Simulation summary

Task: estimate the vdW-DF3-opt1 result for IrRh (#164).
Answer: electronic DOS in a window of about ±0.2 eV centered on the Fermi energy 1.411 states/eV per atom and average Fermi velocity 4.334 10⁵ m/s

Q: What does PBEsol give for Be3HgS2Te2 (#156)?
A: The electronic DOS in a window of about ±0.2 eV centered on the Fermi energy is 0.233 states/eV per atom.

Q: What does HSE06 give for Ga2Ni4TiY (#187)?
A: The electronic DOS in a window of about ±0.2 eV centered on the Fermi energy is 0.597 states/eV per atom.

Task: estimate the rev-vdW-DF2 result for Ru2V (#71) (+1.6% (100) biaxial strain).
Answer: electronic DOS in a window of about ±0.2 eV centered on the Fermi energy 1.392 states/eV per atom and average Fermi velocity 3.252 10⁵ m/s

Q: What does r2SCAN+rVV10 give for W2S (P4/nmm)?
A: The electronic DOS in a window of about ±0.2 eV centered on the Fermi energy is 0.532 states/eV per atom.

Task: estimate the TM result for Hf4PdPt (#123) (uniaxial strain ∥ [001]: +1.2%).
Answer: electronic DOS in a window of about ±0.2 eV centered on the Fermi energy 0.560 states/eV per atom, strain energy 0.784 meV atom⁻¹ and uniaxial stress (+ tensile, − compressive) 1.063 GPa

Task: estimate the AM05 result for 1T-TiS2 (P-3m1) (-1% uniaxial strain along [11-20]).
Answer: electronic DOS in a window of about ±0.2 eV centered on the Fermi energy 0.171 states/eV per atom and average Fermi velocity 2.859 10⁵ m/s

Task: estimate the HSE06 result for Al2Co3W (#123) (+1.5% (001) biaxial strain).
Answer: electronic DOS in a window of about ±0.2 eV centered on the Fermi energy 0.174 states/eV per atom, strain energy 8.102 meV atom⁻¹ and average of the two in-plane principal stresses (tension taken as positive) 7.319 GPa

Task: estimate the AM05 result for CdS2Sc (#166) (with the lattice vectors of MgScS2).
Answer: electronic DOS in a window of about ±0.2 eV centered on the Fermi energy 0.592 states/eV per atom and average Fermi velocity 2.978 10⁵ m/s

Task: estimate the r2SCAN result for AlAuInSc (#47).
Answer: electronic DOS in a window of about ±0.2 eV centered on the Fermi energy 0.398 states/eV per atom

Q: What does HISS+SOC give for MgLaSn (P4/nmm)?
A: The electronic DOS in a window of about ±0.2 eV centered on the Fermi energy is 0.670 states/eV per atom.

Task: estimate the LDA+U result for SrScAu2Ga2 (P-3m1).
Answer: electronic DOS in a window of about ±0.2 eV centered on the Fermi energy 0.476 states/eV per atom

Q: What does r2SCAN give for MgSn2Te3 (#164)?
A: The electronic DOS in a window of about ±0.2 eV centered on the Fermi energy is 0.015 states/eV per atom.

Q: What does r2SCAN give for Ba2CdIn (#225) (with the lattice vectors of Ba2ZnIn)?
A: The electronic DOS in a window of about ±0.2 eV centered on the Fermi energy is 0.762 states/eV per atom and the average Fermi velocity is 4.759 10⁵ m/s.

Task: estimate the optB88-vdW result for Pt2Ta (#63) (uniaxial strain ∥ [100]: -1.5%).
Answer: electronic DOS in a window of about ±0.2 eV centered on the Fermi energy 0.417 states/eV per atom, strain energy 4.042 meV atom⁻¹ and uniaxial stress (+ tensile, − compressive) -5.403 GPa

Task: estimate the SCAN result for ScPtCd (I4mm) (on the lattice of ScPtAu).
Answer: electronic DOS in a window of about ±0.2 eV centered on the Fermi energy 0.275 states/eV per atom and average Fermi velocity 6.208 10⁵ m/s

Q: What does PBEsol give for TaNb3CN (Imm2)?
A: The electronic DOS in a window of about ±0.2 eV centered on the Fermi energy is 0.763 states/eV per atom, the Hill-averaged shear modulus GH is 84.47 GPa, the polycrystalline Young's modulus (Hill) is 224.7 GPa, the direction-averaged Drude plasma frequency is 3.446 eV, the product of resistivity and electron mean free path, averaged over directions is 11.63 10⁻¹⁶ Ω m² and the Poisson's ratio from the Hill-averaged bulk and shear moduli is 0.330.

Task: estimate the LDA result for In2La3Zn (#123).
Answer: electronic DOS in a window of about ±0.2 eV centered on the Fermi energy 0.850 states/eV per atom

Task: estimate the HSE06 result for Co4CuAgAl2 (Cmmm) (+4.5% biaxial strain in the (001) plane) (remark: doubtful: the run may have ended in a false, metastable or unconverged electronic or spin state).
Answer: electronic DOS in a window of about ±0.2 eV centered on the Fermi energy 0.172 states/eV per atom, spin polarization near EF 39.26 %, largest local spin magnetic moment μ_spin 2.155 Bohr magnetons, strain energy 94.20 meV atom⁻¹ and average of the two in-plane principal stresses (tension taken as positive) 4.439 GPa

Q: What does LDA give for SrIrZn2 (R3m) (-1.5% biaxial strain in the (0001) plane)?
A: The electronic DOS in a window of about ±0.2 eV centered on the Fermi energy is 0.462 states/eV per atom and the average Fermi velocity is 4.190 10⁵ m/s.

Q: What does r2SCAN+rVV10 give for B2 RuV (-1.5% (110) biaxial strain)?
A: The electronic DOS in a window of about ±0.2 eV centered on the Fermi energy is 1.478 states/eV per atom, the average Fermi velocity is 3.224 10⁵ m/s, the strain energy is 7.685 meV atom⁻¹ and the average of the two in-plane principal stresses (tension taken as positive) is -6.128 GPa.

Q: What does PBEsol give for BaCaAg2Sn2 (Imm2) (-2.25% biaxial strain in the (100) plane, other dimensions held)?
A: The electronic DOS in a window of about ±0.2 eV centered on the Fermi energy is 0.358 states/eV per atom, the strain energy is 9.221 meV atom⁻¹ and the average of the two in-plane principal stresses (tension taken as positive) is -2.663 GPa.

Q: What does WC+SOC give for RhNiCuAl3 (P4mm)?
A: The electronic DOS in a window of about ±0.2 eV centered on the Fermi energy is 0.304 states/eV per atom.

Task: estimate the TM result for CaCdCu (#129).
Answer: electronic DOS in a window of about ±0.2 eV centered on the Fermi energy 0.526 states/eV per atom